Simulation summary

1. Ti4Mn2BeOs (P4/mmm): r2SCAN (remark: doubtful: it includes the strain energy of another functional's geometry) excess enthalpy over a mechanical mixture of Fm-3m Ti2MnOs and Fm-3m Ti2MnBe 37.74 meV per atom